Relaxed structures from a DFT study of these cases:
- a 2-atom Pd cluster on θ-TaN(0001), with a full layer of NH in the places of the next N
- a single Pd adatom on θ-TaN(0001), with a full layer of NH in the places of the next N
- a 3-atom Pd cluster on θ-TaN(0001), with a full layer of NH in the places of the next N
- a 4-atom Pd cluster on θ-TaN(0001), with a full layer of NH in the places of the next N
- a 5-atom Pd cluster on θ-TaN(0001), with a full layer of NH in the places of the next N
- a 6-atom Pd cluster on θ-TaN(0001), with a full layer of NH in the places of the next N

They can include metastable forms and reference structures, such as a clean host or a free molecule. Learned potentials proposed many of the starting structures, and made any amorphous part.

A slab (H12N48Pd5Ta48, net moment 1.2 μB), relaxed in RPBE with the first 36 atoms held:
113
Lattice="10.1499 0 0 -5.0749 8.79 0 0 0 29.4" pbc="T T F"
Ta 0 0 2
Ta 5.075 0 2
Ta 2.537 1.465 2
Ta 7.612 1.465 2
Ta 0 2.93 2
Ta 5.075 2.93 2
Ta -2.538 4.395 2
Ta 2.537 4.395 2
Ta 0 5.86 2
Ta 5.075 5.86 2
Ta -2.538 7.325 2
Ta 2.537 7.325 2
N 3.383 0 3.44
N 8.458 0 3.44
N 0.846 1.465 3.44
N 5.921 1.465 3.44
N -1.692 2.93 3.44
N 3.383 2.93 3.44
N 0.846 4.395 3.44
N 5.921 4.395 3.44
N -1.692 5.86 3.44
N 3.383 5.86 3.44
N -4.229 7.325 3.44
N 0.846 7.325 3.44
Ta 0 0 4.88
Ta 5.075 0 4.88
Ta 2.537 1.465 4.88
Ta 7.612 1.465 4.88
Ta 0 2.93 4.88
Ta 5.075 2.93 4.88
Ta -2.538 4.395 4.88
Ta 2.537 4.395 4.88
Ta 0 5.86 4.88
Ta 5.075 5.86 4.88
Ta -2.538 7.325 4.88
Ta 2.537 7.325 4.88
N 3.383 0.001 6.336
N 8.459 0.001 6.336
N 0.846 1.466 6.335
N 5.92 1.465 6.337
N -1.692 2.93 6.336
N 3.383 2.931 6.336
N 0.846 4.395 6.337
N 5.92 4.395 6.335
N -1.692 5.859 6.337
N 3.384 5.859 6.335
N -4.229 7.325 6.335
N 0.844 7.325 6.336
Ta 0.002 0.001 7.812
Ta 5.074 0 7.818
Ta 2.538 1.467 7.815
Ta 7.61 1.464 7.813
Ta -0.001 2.93 7.815
Ta 5.073 2.93 7.814
Ta -2.537 4.393 7.814
Ta 2.535 4.396 7.813
Ta -0.001 5.859 7.819
Ta 5.077 5.86 7.811
Ta -2.534 7.326 7.813
Ta 2.535 7.325 7.808
N 3.391 0.004 9.247
N 0.846 1.467 9.24
N 3.379 2.938 9.24
N 8.455 2.923 9.239
N 0.841 4.398 9.246
N 5.919 4.394 9.238
N -1.683 5.859 9.242
N 3.383 5.868 9.233
N -4.221 7.326 9.237
N 0.843 7.322 9.248
N 3.382 8.782 9.233
N 5.913 1.456 9.25
Ta 0.007 0 10.724
Ta 2.538 1.482 10.727
Ta 7.606 1.45 10.726
Ta -0.013 2.926 10.731
Ta 5.065 2.932 10.727
Ta 2.533 4.418 10.727
Ta 7.607 4.381 10.724
Ta 5.081 5.865 10.722
Ta -2.525 7.324 10.718
Ta 2.555 7.335 10.71
Ta -0.006 5.854 10.757
Ta 0.009 8.785 10.75
N 3.333 0.003 11.984
N 8.471 0.008 11.98
N 0.845 1.464 11.984
N 5.936 1.497 11.994
N 3.379 2.942 11.983
N 8.45 2.921 11.982
N 0.867 4.35 12.026
N 5.915 4.398 11.979
N -1.742 5.843 11.972
N 3.397 5.858 11.985
N -4.23 7.327 11.976
N 0.812 7.314 12.048
H 1.583 7.055 12.71
H 3.213 0.006 13.002
H 8.466 0.005 12.999
H 0.839 1.451 13.002
H 5.971 1.555 13.014
H 3.393 2.929 13.001
H 8.451 2.933 13.001
H 1.103 4.092 13.007
H 5.929 4.404 12.997
H 3.434 5.835 13.004
H -1.763 5.896 13.001
H -4.207 7.323 12.994
Pd 0.15 8.066 13.964
Pd 0.107 5.408 14.237
Pd -1.286 6.567 16.132
Pd 1.322 6.888 16.143
Pd 4.786 0.178 16.372

A slab (H12N48Pd6Ta48), relaxed in PBEsol with the first 36 atoms held:
114
Lattice="10.1499 0 0 -5.0749 8.79 0 0 0 29.4" pbc="T T F"
Ta 0 0 2
Ta 5.075 0 2
Ta 2.537 1.465 2
Ta 7.612 1.465 2
Ta 0 2.93 2
Ta 5.075 2.93 2
Ta -2.538 4.395 2
Ta 2.537 4.395 2
Ta 0 5.86 2
Ta 5.075 5.86 2
Ta -2.538 7.325 2
Ta 2.537 7.325 2
N 3.383 0 3.44
N 8.458 0 3.44
N 0.846 1.465 3.44
N 5.921 1.465 3.44
N -1.692 2.93 3.44
N 3.383 2.93 3.44
N 0.846 4.395 3.44
N 5.921 4.395 3.44
N -1.692 5.86 3.44
N 3.383 5.86 3.44
N -4.229 7.325 3.44
N 0.846 7.325 3.44
Ta 0 0 4.88
Ta 5.075 0 4.88
Ta 2.537 1.465 4.88
Ta 7.612 1.465 4.88
Ta 0 2.93 4.88
Ta 5.075 2.93 4.88
Ta -2.538 4.395 4.88
Ta 2.537 4.395 4.88
Ta 0 5.86 4.88
Ta 5.075 5.86 4.88
Ta -2.538 7.325 4.88
Ta 2.537 7.325 4.88
N 3.382 0 6.311
N 8.459 0.001 6.305
N 0.847 1.468 6.309
N 5.919 1.464 6.309
N -1.692 2.932 6.309
N 3.383 2.928 6.309
N 0.844 4.396 6.309
N 5.922 4.392 6.309
N -1.693 5.86 6.311
N 3.384 5.859 6.305
N -4.226 7.325 6.308
N 0.843 7.325 6.308
Ta 2.536 7.325 7.749
Ta 0.003 0.002 7.751
Ta 2.537 1.464 7.763
Ta 7.611 1.467 7.752
Ta -0.001 2.933 7.76
Ta 5.074 2.927 7.76
Ta -2.537 4.396 7.763
Ta 2.536 4.393 7.752
Ta -0.004 5.861 7.761
Ta 5.078 5.859 7.751
Ta -2.537 7.325 7.763
Ta -0.004 8.789 7.761
N 3.384 5.862 9.139
N 5.919 7.325 9.146
N 3.384 8.788 9.139
N 3.378 0.002 9.167
N 0.846 1.47 9.156
N 5.921 1.461 9.152
N -1.691 2.932 9.158
N 3.384 2.928 9.157
N 0.846 4.399 9.152
N 5.921 4.39 9.156
N -1.697 5.857 9.166
N 0.851 7.325 9.153
Ta 0.007 0.002 10.598
Ta 2.531 1.468 10.64
Ta 7.609 1.462 10.595
Ta 0 2.945 10.633
Ta 5.075 2.915 10.632
Ta 2.534 4.398 10.595
Ta 7.606 4.391 10.64
Ta -0.001 5.865 10.628
Ta 5.082 5.858 10.598
Ta -2.542 7.325 10.629
Ta 2.544 7.325 10.599
Ta -0.002 8.785 10.628
N 8.467 0.009 11.795
N 5.936 1.45 11.84
N 0.826 1.471 11.841
N 8.458 2.908 11.842
N 3.384 2.952 11.841
N 0.861 4.41 11.84
N 5.9 4.389 11.841
N 3.392 5.851 11.795
N 0.854 7.325 11.837
N 5.908 7.325 11.822
N -1.693 5.863 11.852
N -1.693 8.787 11.852
H 8.469 0.05 12.846
H 3.394 5.809 12.846
H 3.392 0.012 12.873
H 0.647 1.394 12.876
H 6.119 1.416 12.873
H 8.459 2.76 12.864
H 3.383 3.101 12.864
H 1.046 4.442 12.873
H 5.719 4.463 12.876
H -1.682 5.846 12.873
H 1.053 7.324 12.866
H 5.705 7.325 12.855
Pd -0.388 0.995 14.808
Pd 7.286 0.997 14.791
Pd 2.204 4.843 14.791
Pd 4.679 4.84 14.806
Pd 2.243 7.315 14.765
Pd 4.649 7.312 14.777

A slab (H12N48Pd6Ta48), relaxed in PBEsol with the first 36 atoms held:
114
Lattice="10.1499 0 0 -5.0749 8.79 0 0 0 29.4" pbc="T T F"
Ta 0 0 2
Ta 5.075 0 2
Ta 2.537 1.465 2
Ta 7.612 1.465 2
Ta 0 2.93 2
Ta 5.075 2.93 2
Ta -2.538 4.395 2
Ta 2.537 4.395 2
Ta 0 5.86 2
Ta 5.075 5.86 2
Ta -2.538 7.325 2
Ta 2.537 7.325 2
N 3.383 0 3.44
N 8.458 0 3.44
N 0.846 1.465 3.44
N 5.921 1.465 3.44
N -1.692 2.93 3.44
N 3.383 2.93 3.44
N 0.846 4.395 3.44
N 5.921 4.395 3.44
N -1.692 5.86 3.44
N 3.383 5.86 3.44
N -4.229 7.325 3.44
N 0.846 7.325 3.44
Ta 0 0 4.88
Ta 5.075 0 4.88
Ta 2.537 1.465 4.88
Ta 7.612 1.465 4.88
Ta 0 2.93 4.88
Ta 5.075 2.93 4.88
Ta -2.538 4.395 4.88
Ta 2.537 4.395 4.88
Ta 0 5.86 4.88
Ta 5.075 5.86 4.88
Ta -2.538 7.325 4.88
Ta 2.537 7.325 4.88
N 3.382 0 6.305
N 8.458 0.002 6.309
N 0.844 1.465 6.309
N 5.922 1.467 6.308
N -1.692 2.93 6.311
N 3.385 2.931 6.309
N 0.847 4.392 6.308
N 5.921 4.396 6.311
N -1.694 5.857 6.307
N 3.385 5.859 6.309
N 0.846 7.324 6.305
N 5.917 7.325 6.309
Ta 5.075 0.001 7.749
Ta -0.002 0.002 7.76
Ta 2.536 1.467 7.753
Ta 7.613 1.468 7.761
Ta -0.001 2.93 7.763
Ta 5.077 2.932 7.761
Ta -2.538 4.394 7.762
Ta 2.54 4.394 7.759
Ta 0 5.857 7.751
Ta 5.076 5.86 7.763
Ta -2.54 7.324 7.751
Ta 2.539 7.325 7.752
N -1.691 5.862 9.146
N 0.843 7.324 9.139
N -1.692 8.788 9.139
N 8.455 0 9.152
N 0.843 1.466 9.159
N 5.919 1.461 9.153
N -1.688 2.933 9.165
N 3.387 2.929 9.152
N 0.85 4.393 9.154
N 5.922 4.401 9.166
N 3.384 5.859 9.155
N 5.917 7.327 9.156
Ta 10.14 0.004 10.632
Ta 2.541 1.467 10.598
Ta 7.61 1.466 10.629
Ta 0.006 2.933 10.638
Ta 5.082 2.929 10.625
Ta -2.533 4.396 10.627
Ta 2.547 4.39 10.631
Ta -0.003 5.852 10.599
Ta 5.073 5.868 10.64
Ta -2.54 7.324 10.601
Ta 2.535 7.328 10.594
Ta -0.004 8.786 10.597
N 3.376 0.001 11.798
N 0.864 1.453 11.843
N 5.917 1.457 11.838
N 3.393 2.909 11.839
N 0.858 4.407 11.835
N -1.693 5.871 11.821
N 3.364 5.868 11.839
N -4.225 7.342 11.842
N 0.847 7.314 11.794
N 3.366 8.782 11.841
N 8.454 2.929 11.851
N 5.924 4.395 11.851
H 0.868 7.298 12.844
H 3.348 0.012 12.855
H 5.814 1.308 12.864
H 0.953 1.394 12.865
H 3.36 2.775 12.869
H 8.461 2.92 12.872
H 5.908 4.404 12.873
H 0.904 4.601 12.882
H -1.604 6.035 12.859
H 3.219 5.96 12.867
H -4.045 7.418 12.875
H 3.265 8.624 12.868
Pd 0.374 8.69 14.747
Pd 3.34 1.188 14.805
Pd 1.243 5.335 14.797
Pd -0.864 6.629 14.816
Pd 2.517 7.456 14.799
Pd -3.007 7.859 14.844

A slab (H12N48Pd6Ta48), relaxed in PBEsol with the first 36 atoms held:
114
Lattice="10.1499 0 0 -5.0749 8.79 0 0 0 29.4" pbc="T T F"
Ta 0 0 2
Ta 5.075 0 2
Ta 2.537 1.465 2
Ta 7.612 1.465 2
Ta 0 2.93 2
Ta 5.075 2.93 2
Ta -2.538 4.395 2
Ta 2.537 4.395 2
Ta 0 5.86 2
Ta 5.075 5.86 2
Ta -2.538 7.325 2
Ta 2.537 7.325 2
N 3.383 0 3.44
N 8.458 0 3.44
N 0.846 1.465 3.44
N 5.921 1.465 3.44
N -1.692 2.93 3.44
N 3.383 2.93 3.44
N 0.846 4.395 3.44
N 5.921 4.395 3.44
N -1.692 5.86 3.44
N 3.383 5.86 3.44
N -4.229 7.325 3.44
N 0.846 7.325 3.44
Ta 0 0 4.88
Ta 5.075 0 4.88
Ta 2.537 1.465 4.88
Ta 7.612 1.465 4.88
Ta 0 2.93 4.88
Ta 5.075 2.93 4.88
Ta -2.538 4.395 4.88
Ta 2.537 4.395 4.88
Ta 0 5.86 4.88
Ta 5.075 5.86 4.88
Ta -2.538 7.325 4.88
Ta 2.537 7.325 4.88
N 3.382 0 6.31
N 8.459 0 6.308
N 0.846 1.466 6.311
N 5.92 1.464 6.308
N -1.692 2.93 6.31
N 3.382 2.928 6.308
N 0.846 4.393 6.309
N 5.921 4.394 6.31
N -1.693 5.86 6.309
N 3.384 5.861 6.308
N -4.229 7.326 6.309
N 0.847 7.327 6.309
Ta -0.001 0.002 7.76
Ta 2.534 1.463 7.759
Ta 7.61 1.466 7.755
Ta -0.003 2.933 7.764
Ta 5.075 2.927 7.755
Ta -2.538 4.396 7.76
Ta 2.54 4.393 7.752
Ta -0.004 5.859 7.752
Ta 5.079 5.86 7.757
Ta -2.541 7.325 7.758
Ta 2.539 7.325 7.754
Ta -0.005 8.786 7.757
N 5.917 1.46 9.148
N 0.846 7.315 9.148
N 0.834 1.48 9.169
N -1.691 2.942 9.172
N 3.383 2.929 9.153
N 0.85 4.396 9.152
N 5.934 4.394 9.162
N -1.697 5.858 9.167
N 3.393 5.857 9.152
N -4.225 7.333 9.166
N -1.705 8.779 9.169
N 3.383 8.788 9.154
Ta -0.007 0.019 10.62
Ta 7.591 1.45 10.6
Ta 2.523 1.466 10.62
Ta 5.073 2.912 10.608
Ta 0.004 2.952 10.645
Ta 2.563 4.393 10.6
Ta 7.606 4.395 10.643
Ta 0.032 5.865 10.597
Ta 5.083 5.858 10.606
Ta -2.551 7.329 10.636
Ta 2.547 7.318 10.616
Ta -0.006 8.773 10.618
N 5.908 1.444 11.835
N 3.38 2.927 11.843
N -1.668 5.878 11.833
N 3.39 5.857 11.848
N 0.861 7.33 11.84
N 3.378 8.784 11.845
N 3.407 0.038 11.854
N 0.848 1.462 11.864
N 8.425 2.84 11.874
N 0.859 4.417 11.903
N 5.864 4.354 11.875
N 5.875 7.315 11.887
H 1.58 4.53 12.675
H -1.074 5.612 12.69
H -1.43 2.545 12.837
H 8.405 0.012 12.865
H 3.433 0.06 12.881
H 0.878 1.472 12.888
H 5.946 1.494 12.856
H 3.401 2.916 12.865
H 5.543 4.52 12.859
H 3.414 5.88 12.871
H 0.81 7.267 12.863
H 5.528 7.5 12.853
Pd -2.77 6.725 13.511
Pd 7.411 4.01 13.572
Pd -0.032 4.205 13.844
Pd -1.038 6.08 15.259
Pd 6.628 5.398 15.608
Pd -1.572 3.617 15.841

A slab (H12N48Pd6Ta48), relaxed in PBEsol with the first 36 atoms held:
114
Lattice="10.1499 0 0 -5.0749 8.79 0 0 0 29.4" pbc="T T F"
Ta 0 0 2
Ta 5.075 0 2
Ta 2.537 1.465 2
Ta 7.612 1.465 2
Ta 0 2.93 2
Ta 5.075 2.93 2
Ta -2.538 4.395 2
Ta 2.537 4.395 2
Ta 0 5.86 2
Ta 5.075 5.86 2
Ta -2.538 7.325 2
Ta 2.537 7.325 2
N 3.383 0 3.44
N 8.458 0 3.44
N 0.846 1.465 3.44
N 5.921 1.465 3.44
N -1.692 2.93 3.44
N 3.383 2.93 3.44
N 0.846 4.395 3.44
N 5.921 4.395 3.44
N -1.692 5.86 3.44
N 3.383 5.86 3.44
N -4.229 7.325 3.44
N 0.846 7.325 3.44
Ta 0 0 4.88
Ta 5.075 0 4.88
Ta 2.537 1.465 4.88
Ta 7.612 1.465 4.88
Ta 0 2.93 4.88
Ta 5.075 2.93 4.88
Ta -2.538 4.395 4.88
Ta 2.537 4.395 4.88
Ta 0 5.86 4.88
Ta 5.075 5.86 4.88
Ta -2.538 7.325 4.88
Ta 2.537 7.325 4.88
N 3.384 0.001 6.309
N 8.46 0 6.309
N 0.846 1.466 6.31
N 5.921 1.464 6.31
N -1.69 2.929 6.308
N 3.382 2.931 6.309
N 0.845 4.396 6.311
N 5.919 4.395 6.308
N -1.691 5.859 6.309
N 3.383 5.86 6.308
N 0.845 7.325 6.31
N 5.919 7.325 6.309
Ta 0.005 0.002 7.757
Ta 5.074 0.001 7.76
Ta 2.539 1.468 7.759
Ta 7.614 1.463 7.755
Ta 0.003 2.932 7.759
Ta 5.072 2.926 7.757
Ta 2.536 4.397 7.76
Ta 7.613 4.391 7.752
Ta -0.001 5.865 7.764
Ta 5.074 5.859 7.755
Ta -2.535 7.328 7.753
Ta 2.538 7.328 7.756
N 8.464 0.001 9.149
N -4.22 7.32 9.149
N 3.388 0.004 9.168
N 0.861 1.472 9.169
N 5.914 1.454 9.162
N -1.691 2.93 9.153
N 3.374 2.931 9.166
N 0.839 4.413 9.168
N 5.918 4.386 9.152
N -1.695 5.857 9.153
N 3.385 5.86 9.155
N 0.836 7.33 9.172
Ta 5.077 0.004 10.643
Ta 2.54 1.479 10.637
Ta 7.628 1.458 10.609
Ta 0.005 2.943 10.62
Ta 5.072 2.921 10.606
Ta 2.524 4.411 10.62
Ta 7.601 4.372 10.6
Ta 5.076 5.849 10.616
Ta -0.021 5.868 10.644
Ta -2.557 7.301 10.6
Ta 2.561 7.336 10.602
Ta -5.057 8.788 10.618
N 8.483 0.002 11.835
N -1.687 2.931 11.843
N 5.919 4.389 11.848
N 3.391 5.861 11.845
N 5.907 7.315 11.841
N -1.718 8.782 11.837
N 0.801 1.464 11.855
N 5.986 1.495 11.875
N 3.416 2.966 11.887
N 0.847 4.391 11.863
N -1.716 5.859 11.903
N 0.941 7.311 11.878
H -2.175 5.29 12.675
H -1.789 8.135 12.694
H 1.027 6.868 12.826
H 0.772 1.454 12.881
H 5.99 1.856 12.858
H 8.462 2.908 12.865
H 3.432 3.361 12.851
H 0.822 4.369 12.887
H 5.888 4.379 12.871
H 3.4 5.913 12.866
H -4.164 7.328 12.864
H 3.344 8.785 12.856
Pd 3.188 1.368 13.517
Pd 0.443 8.759 13.57
Pd -1.085 6.519 13.848
Pd -2.191 8.335 15.267
Pd 4.724 1.344 15.608
Pd 0.206 7.552 15.842

A slab (H12N48Pd6Ta48, net moment 1.1 μB), relaxed in r2SCAN+rVV10 with the first 36 atoms held:
114
Lattice="10.1499 0 0 -5.0749 8.79 0 0 0 29.4" pbc="T T F"
Ta 0 0 2
Ta 5.075 0 2
Ta 2.537 1.465 2
Ta 7.612 1.465 2
Ta 0 2.93 2
Ta 5.075 2.93 2
Ta -2.538 4.395 2
Ta 2.537 4.395 2
Ta 0 5.86 2
Ta 5.075 5.86 2
Ta -2.538 7.325 2
Ta 2.537 7.325 2
N 3.383 0 3.44
N 8.458 0 3.44
N 0.846 1.465 3.44
N 5.921 1.465 3.44
N -1.692 2.93 3.44
N 3.383 2.93 3.44
N 0.846 4.395 3.44
N 5.921 4.395 3.44
N -1.692 5.86 3.44
N 3.383 5.86 3.44
N -4.229 7.325 3.44
N 0.846 7.325 3.44
Ta 0 0 4.88
Ta 5.075 0 4.88
Ta 2.537 1.465 4.88
Ta 7.612 1.465 4.88
Ta 0 2.93 4.88
Ta 5.075 2.93 4.88
Ta -2.538 4.395 4.88
Ta 2.537 4.395 4.88
Ta 0 5.86 4.88
Ta 5.075 5.86 4.88
Ta -2.538 7.325 4.88
Ta 2.537 7.325 4.88
N 3.382 0 6.316
N 8.459 0.001 6.314
N 0.846 1.467 6.316
N 5.92 1.465 6.316
N -1.691 2.931 6.316
N 3.384 2.929 6.317
N 0.845 4.396 6.316
N 5.921 4.393 6.316
N -1.692 5.86 6.318
N 3.384 5.859 6.313
N -4.228 7.326 6.315
N 0.844 7.325 6.315
Ta 0.002 0.001 7.763
Ta 2.537 1.464 7.773
Ta 7.61 1.466 7.764
Ta -0.001 2.932 7.771
Ta 5.075 2.928 7.771
Ta -2.537 4.395 7.774
Ta 2.537 4.394 7.764
Ta -0.003 5.861 7.772
Ta 5.078 5.859 7.764
Ta -2.536 7.325 7.773
Ta 2.536 7.325 7.761
Ta -0.004 8.789 7.772
N 3.381 0.004 9.184
N 0.848 1.475 9.178
N 5.918 1.459 9.169
N -1.689 2.935 9.178
N 3.38 2.924 9.174
N 0.844 4.391 9.168
N 5.923 4.396 9.176
N -1.694 5.857 9.181
N 3.389 5.867 9.162
N 0.848 7.33 9.172
N 5.917 7.321 9.164
N 3.38 8.782 9.155
Ta 7.597 1.451 10.622
Ta 2.532 4.386 10.621
Ta 5.093 5.871 10.63
Ta 2.549 7.341 10.629
Ta 5.075 8.782 10.623
Ta 2.542 1.483 10.663
Ta 5.072 2.908 10.652
Ta 0.009 2.959 10.658
Ta -2.535 4.402 10.661
Ta -0.02 5.868 10.651
Ta -2.53 7.31 10.651
Ta -0.007 8.784 10.652
N 8.48 0.027 11.822
N 3.387 5.849 11.821
N -4.232 7.346 11.847
N 3.367 0 11.879
N 0.821 1.459 11.862
N 5.937 1.461 11.862
N 8.454 2.897 11.864
N 3.393 2.965 11.862
N 0.871 4.428 11.86
N 5.894 4.378 11.863
N -1.695 5.859 11.878
N 0.866 7.313 11.861
H 3.348 0.012 12.893
H 8.492 0.07 12.858
H 0.677 1.386 12.887
H 6.09 1.465 12.885
H 8.449 2.77 12.879
H 3.394 3.099 12.876
H 5.753 4.417 12.89
H 1.039 4.455 12.882
H 3.375 5.805 12.855
H -1.675 5.854 12.89
H 1.022 7.295 12.881
H 5.751 7.376 12.868
Pd -0.378 0.986 14.844
Pd 7.279 1.008 14.82
Pd 2.152 4.815 14.843
Pd 4.644 4.787 14.839
Pd 2.227 7.306 14.816
Pd 4.643 7.281 14.836

A slab (H12N48Pd6Ta48, net moment 1 μB), relaxed in RPBE with the first 36 atoms held:
114
Lattice="10.1499 0 0 -5.0749 8.79 0 0 0 29.4" pbc="T T F"
Ta 0 0 2
Ta 5.075 0 2
Ta 2.537 1.465 2
Ta 7.612 1.465 2
Ta 0 2.93 2
Ta 5.075 2.93 2
Ta -2.538 4.395 2
Ta 2.537 4.395 2
Ta 0 5.86 2
Ta 5.075 5.86 2
Ta -2.538 7.325 2
Ta 2.537 7.325 2
N 3.383 0 3.44
N 8.458 0 3.44
N 0.846 1.465 3.44
N 5.921 1.465 3.44
N -1.692 2.93 3.44
N 3.383 2.93 3.44
N 0.846 4.395 3.44
N 5.921 4.395 3.44
N -1.692 5.86 3.44
N 3.383 5.86 3.44
N -4.229 7.325 3.44
N 0.846 7.325 3.44
Ta 0 0 4.88
Ta 5.075 0 4.88
Ta 2.537 1.465 4.88
Ta 7.612 1.465 4.88
Ta 0 2.93 4.88
Ta 5.075 2.93 4.88
Ta -2.538 4.395 4.88
Ta 2.537 4.395 4.88
Ta 0 5.86 4.88
Ta 5.075 5.86 4.88
Ta -2.538 7.325 4.88
Ta 2.537 7.325 4.88
N 3.383 0 6.336
N 8.458 0 6.334
N 0.846 1.466 6.335
N 5.92 1.464 6.336
N -1.692 2.931 6.336
N 3.383 2.929 6.336
N 0.845 4.396 6.336
N 5.921 4.394 6.335
N -1.692 5.86 6.336
N 3.383 5.86 6.334
N -4.228 7.325 6.335
N 0.845 7.325 6.335
Ta 0.001 0.001 7.812
Ta 5.073 -0.001 7.815
Ta 2.537 1.465 7.816
Ta 7.612 1.466 7.813
Ta 0 2.931 7.814
Ta 5.075 2.929 7.814
Ta -2.538 4.395 7.816
Ta 2.537 4.395 7.813
Ta -0.002 5.861 7.815
Ta 5.076 5.859 7.812
Ta -2.537 7.325 7.816
Ta 2.536 7.325 7.811
N 3.382 0.002 9.242
N 0.845 1.467 9.239
N 5.92 1.463 9.238
N -1.691 2.93 9.239
N 3.384 2.93 9.239
N 0.845 4.397 9.238
N 5.92 4.393 9.239
N -1.693 5.859 9.242
N 3.384 5.862 9.234
N 0.848 7.325 9.239
N 5.918 7.325 9.236
N 3.384 8.789 9.234
Ta 0.004 0.002 10.72
Ta 2.535 1.467 10.734
Ta 7.612 1.462 10.719
Ta -0.001 2.937 10.73
Ta 5.074 2.923 10.73
Ta 2.537 4.398 10.718
Ta 7.61 4.393 10.734
Ta -0.003 5.863 10.731
Ta 5.078 5.858 10.72
Ta -2.539 7.325 10.731
Ta 2.54 7.325 10.72
Ta -0.003 8.787 10.731
N 8.462 0.002 11.963
N 0.84 1.468 11.976
N 5.926 1.46 11.976
N 3.383 2.938 11.977
N 8.458 2.922 11.977
N 0.851 4.4 11.976
N 5.915 4.392 11.976
N -1.694 5.861 11.984
N 3.387 5.858 11.963
N 0.849 7.325 11.976
N 5.917 7.325 11.971
N -1.694 8.789 11.984
H 3.384 0.01 13.002
H 8.468 0.006 12.988
H 0.775 1.441 12.998
H 5.986 1.454 12.996
H 8.46 2.858 12.996
H 3.385 3.003 12.996
H 0.912 4.406 12.996
H 5.849 4.419 12.998
H -1.691 5.85 13.002
H 3.393 5.854 12.988
H 0.928 7.325 12.995
H 5.833 7.325 12.991
Pd 2.29 7.321 15.628
Pd 4.743 7.32 15.597
Pd -0.298 1.053 15.662
Pd 7.334 1.053 15.704
Pd 2.257 4.799 15.699
Pd 4.775 4.797 15.659

A slab (H12N48Pd6Ta48, net moment 3.8 μB), relaxed in r2SCAN+rVV10 with the first 36 atoms held:
114
Lattice="10.1499 0 0 -5.0749 8.79 0 0 0 29.4" pbc="T T F"
Ta 0 0 2
Ta 5.075 0 2
Ta 2.537 1.465 2
Ta 7.612 1.465 2
Ta 0 2.93 2
Ta 5.075 2.93 2
Ta -2.538 4.395 2
Ta 2.537 4.395 2
Ta 0 5.86 2
Ta 5.075 5.86 2
Ta -2.538 7.325 2
Ta 2.537 7.325 2
N 3.383 0 3.44
N 8.458 0 3.44
N 0.846 1.465 3.44
N 5.921 1.465 3.44
N -1.692 2.93 3.44
N 3.383 2.93 3.44
N 0.846 4.395 3.44
N 5.921 4.395 3.44
N -1.692 5.86 3.44
N 3.383 5.86 3.44
N -4.229 7.325 3.44
N 0.846 7.325 3.44
Ta 0 0 4.88
Ta 5.075 0 4.88
Ta 2.537 1.465 4.88
Ta 7.612 1.465 4.88
Ta 0 2.93 4.88
Ta 5.075 2.93 4.88
Ta -2.538 4.395 4.88
Ta 2.537 4.395 4.88
Ta 0 5.86 4.88
Ta 5.075 5.86 4.88
Ta -2.538 7.325 4.88
Ta 2.537 7.325 4.88
N 3.384 0.001 6.315
N 8.46 0.001 6.315
N 0.846 1.467 6.317
N 5.921 1.464 6.316
N -1.69 2.929 6.315
N 3.382 2.93 6.315
N 0.845 4.396 6.318
N 5.919 4.395 6.314
N -1.691 5.859 6.315
N 3.382 5.86 6.314
N 0.845 7.325 6.317
N 5.919 7.325 6.316
Ta 0.005 0.001 7.769
Ta 5.074 0 7.773
Ta 2.539 1.468 7.772
Ta 7.613 1.463 7.767
Ta 0.003 2.933 7.771
Ta 5.072 2.926 7.768
Ta 2.536 4.397 7.771
Ta 7.612 4.392 7.764
Ta -0.002 5.865 7.776
Ta 5.073 5.858 7.766
Ta -2.535 7.327 7.764
Ta 2.537 7.328 7.767
N 3.387 0.003 9.185
N 8.464 0 9.167
N 0.862 1.472 9.188
N 5.917 1.455 9.177
N -1.692 2.932 9.172
N 3.374 2.931 9.182
N 0.838 4.41 9.186
N 5.919 4.385 9.169
N -1.696 5.857 9.171
N 3.384 5.861 9.172
N -4.221 7.322 9.166
N 0.838 7.33 9.19
Ta 7.614 1.459 10.633
Ta 5.071 2.915 10.63
Ta 0.012 2.958 10.646
Ta 2.523 4.409 10.642
Ta 7.6 4.372 10.623
Ta 5.076 5.848 10.639
Ta -2.554 7.304 10.622
Ta 2.561 7.34 10.625
Ta -5.048 8.775 10.643
Ta 5.076 0.007 10.669
Ta 2.539 1.476 10.661
Ta -0.026 5.872 10.672
N 8.487 0.011 11.858
N 0.797 1.464 11.88
N 5.979 1.493 11.908
N -1.683 2.921 11.867
N 3.415 2.97 11.916
N 0.851 4.397 11.891
N 5.917 4.387 11.874
N -1.718 5.862 11.93
N 3.389 5.861 11.871
N 0.94 7.299 11.908
N 5.91 7.311 11.866
N -1.71 8.78 11.869
H -2.168 5.344 12.716
H -1.794 8.177 12.72
H 1.113 6.9 12.844
H 8.448 0.016 12.873
H 0.726 1.458 12.893
H 6.035 1.898 12.855
H 8.47 2.889 12.881
H 3.447 3.382 12.858
H 0.841 4.352 12.905
H 5.884 4.382 12.889
H 3.402 5.904 12.884
H -4.19 7.329 12.88
Pd 3.201 1.383 13.602
Pd 5.572 0.001 13.653
Pd -1.028 6.528 13.921
Pd -2.14 8.348 15.367
Pd 4.777 1.393 15.68
Pd 0.254 7.57 15.92
